{"compound": "Ge2ZrTiO6", "space_group": "P4mm, no. 99", "method": "r²SCAN", "ΔH_f [eV/atom]": -2.38}